DFT results

compound & system & functional & remark & quadrupole coupling C_Q of ¹⁷O [MHz] & field-gradient asymmetry η \\
\hline
melt-quenched amorphous InGaZnO$_{4}$ (quench rate 270 K/ps) & O atom (bonded to 1 In and 2 Ga; 3.05 Å from the defect) at an O vacancy holding one H (charge -1; as H on metal; the missing O was bonded to 1 In and 2 Ga; nearest metals Ga at 1.7 Å, Ga at 1.8 Å, In at 2.5 Å, Ga at 3.4 Å and Zn at 3.4 Å) & r²SCAN & such values missed their lab check; a learned potential made the glass; metals trap two of the electrons, and in HSE06 such forms are almost never as stable as charge +1; includes a lasting rearrangement of the glass & 5.14 & 0.40 \\